Simulation summary

Calculations on SiTe in Cmc2₁, No. 36 with r²SCAN+D4 yield an exfoliation energy of 15.8 meV/Å². With RPBE, we obtain for the (001) surface of Fe3Se4 in C2/m (slab: large) an adsorption energy of C by RPBE of 3.37 eV, an adsorption energy of O by RPBE of -0.13 eV and an adsorption energy of C less that of O by RPBE of 3.50 eV. Calculations on the scandium hafnium nitride Sc₄HfN₄ in I4/m, No. 87 with r²SCAN yield a share of the equilibrium shape on {001} of 30.7 %. Calculations on Er2SbI2 in P-3m1 with r²SCAN+D4 yield a bulk modulus of 24 GPa. Calculations on the strontium manganese vanadium oxide Sr₁₆MnV₇O₃₂ in C2/m, No. 12 with r²SCAN+U yield a volume of 13.2 Å³ per atom. Calculations on the indium vanadium oxide In₃VO₆ in Ia3̄, No. 206 with HSE06 yield a calculated band gap of 2.18 eV. With r²SCAN+U, we obtain for the strontium copper chromium oxide Sr₁₆Cu₇CrO₂₈ in P1, No. 1 an energy of formation of -2.30 eV per atom. With r²SCAN, we obtain for the bismuth titanium tin oxide Bi₁₆Ti₁₅SnO₅₆ in P1̄, No. 2 a volume of 12.8 Å³ per atom. Calculations on Sc2ZnN in Cmcm with r²SCAN, with faces that a learned potential relaxed and DFT didn't yield a formation energy of a 5 nm particle, from slabs that a learned potential relaxed and DFT didn't of -1.034 eV per atom. Calculations on Na3Mg4InSi8O22F2 in P1 with r²SCAN+U, scaled to measurement yield an energy of Mn²⁺'s emission from r2SCAN+U of 1.93 eV. Calculations on a neutral La vacancy in Ba2La2Se5 in Cmce with r²SCAN yield a change of the net moment by a vacancy of 1 μB. With DD-RSH-CAM with spin-orbit coupling, we obtain for the yttrium zinc phosphide YZn₃P₃ in P6₃/mmc, No. 194 a calculated band gap of 0.73 eV.